Computed values

According to r2SCAN+D3(BJ), a sheet of VSb3Se8 [R-3m] (2 layers) has a maximum atom-resolved spin moment of 1.824 μB.

According to DFT (PBEsol), the Fe<sub>2</sub>Pt<sub>4</sub>Pd<sub>3</sub>(100) surface [#12] (film thickness 8.2 Å) (remark: doubtful: the result may have an error that comes from the set-up or the analysis) has a maximum atom-resolved spin moment of 3.314 μB.

At the r2SCANh level, Mg<sub>3</sub>NiO<sub>4</sub> [#65] shows a maximum atom-resolved spin moment of 1.715 μB.

At the r2SCAN meta-GGA level, the potassium chromium disulfide(11-20) surface [#164] (film thickness 7.2 Å) shows a maximum atom-resolved spin moment of 3.144 μB.

At the r2SCAN+rVV10 level, CuNi<sub>2</sub>TeO<sub>6</sub> [#146] shows a maximum atom-resolved spin moment of 1.671 μB.

At the DFT (PBEsol) level, the (001) surface of FeTeO3F [P21/c] (12.3 Å film) (remark: not the ground state) shows a maximum atom-resolved spin moment of 3.722 μB.

At the r2SCAN meta-GGA level, Mo substituting for Si in Ba3SiO5 [I4/mcm] (1 in 4) (remark: doubtful: differences from other cells or methods may come from unequal k-meshes, smearings or other settings) shows a maximum atom-resolved spin moment of 0.964 μB.

According to r2SCAN+rVV10, AgNi<sub>2</sub>GaF<sub>8</sub> [#65] has a maximum atom-resolved spin moment of 1.763 μB.

At the LDA+U level, a (111) film of Cs2MnBr6 (about 12 Å thick (on the ordered crystal's own axes)) shows a maximum atom-resolved spin moment of 3.477 μB.

At the r2SCAN meta-GGA level, the (111) surface of Fe [Fm-3m] (5.9 Å film) (remark: doubtful) shows a maximum atom-resolved spin moment of 3.082 μB.

At the TASK level, Rb<sub>2</sub>MnBr<sub>4</sub> [#139] shows a maximum atom-resolved spin moment of 4.599 μB.

At the DFT-LDA level, NiC<sub>2</sub>N<sub>2</sub>Se<sub>2</sub> [#12] shows a maximum atom-resolved spin moment of 1.020 μB.

At the r2SCAN meta-GGA level, strontium iron niobate [#14] (remark: not the ground state) shows a maximum atom-resolved spin moment of 4.123 μB.

At the PBEsol+SOC level, BaOsTeO<sub>6</sub> [#149] (remark: doubtful: the moment doesn't fit the electron count, so bands are partly filled on this k-mesh) shows a maximum atom-resolved spin moment of 1.361 μB and a maximum absolute m<sub>orb</sub> over all atomic sites of 0.022 μB.

At the DFT (PBEsol) level, PdNiF<sub>6</sub> [#148] shows a maximum atom-resolved spin moment of 1.547 μB.

At the HSE06 hybrid DFT level, KVF<sub>2</sub>Cl<sub>2</sub> [#123] shows a maximum atom-resolved spin moment of 1.856 μB.

At the DFT (PBEsol) level, MgTl2MnF6 [Fm-3m] shows a maximum atom-resolved spin moment of 4.362 μB.

According to DFT (PBEsol), the (010) surface of ErSeO3Cl [Pnma] (6.9 Å film) has a maximum atom-resolved spin moment of 2.834 μB.

At the vdW-DF-C09 level, the BaOsFeO<sub>6</sub>(11-20) surface [#149] (film thickness 10.2 Å) (remark: doubtful) shows a maximum atom-resolved spin moment of 3.248 μB.

At the r2SCAN+rVV10 level, LiFeO<sub>3</sub> [#1] (remark: not the ground state) shows a maximum atom-resolved spin moment of 2.346 μB.

According to DFT (PBEsol), the Sc<sub>2</sub>MnNiO<sub>6</sub>(010) surface [#14] (film thickness 10.7 Å) (remark: not the ground state) has a maximum atom-resolved spin moment of 2.555 μB.

According to DFT-LDA, potassium hexafluoroosmate(V) [#148] has a maximum atom-resolved spin moment of 2.031 μB.

According to SOGGA, the NaMoF<sub>6</sub>(001) surface [#225] (film thickness 4.2 Å) has a maximum atom-resolved spin moment of 0.818 μB.

According to r2SCAN meta-GGA, the BaCoTaO<sub>5</sub>(110) surface [#15] (film thickness 10.6 Å) has a maximum atom-resolved spin moment of 2.819 μB.

According to DFT-LDA, NiBi<sub>2</sub>O<sub>6</sub> [#136] (remark: doubtful) has a maximum atom-resolved spin moment of 0.534 μB.

At the r2SCAN meta-GGA level, BaReF<sub>6</sub> [#166] shows a maximum atom-resolved spin moment of 1.768 μB.

According to DSH, fluorine replacing oxygen (site 4 of 6) in aluminium niobate [#3] (sublattice concentration 1/24) (remark: doubtful: differences from other cells or methods may come from unequal k-meshes, smearings or other settings) has a maximum atom-resolved spin moment of 0.423 μB.

At the r2SCAN meta-GGA level, MnAs<sub>2</sub>F<sub>12</sub> [#2] shows a maximum atom-resolved spin moment of 4.447 μB.

At the BEEF-vdW level, LaCrS<sub>3</sub> [#62] shows a maximum atom-resolved spin moment of 2.921 μB.

At the SOGGA level, the (100) surface of EuCrO4 [I41/amd] (3.6 Å film) shows a maximum atom-resolved spin moment of 6.410 μB.

According to mBEEF, mercury replacing aluminum in Sc<sub>3</sub>InAl<sub>2</sub>N<sub>6</sub> [#47] (sublattice concentration 1/8) has a maximum atom-resolved spin moment of 0.150 μB.

According to HSE06 hybrid DFT, Nb<sub>2</sub>MoCrN<sub>4</sub> [#6] has a maximum atom-resolved spin moment of 2.571 μB.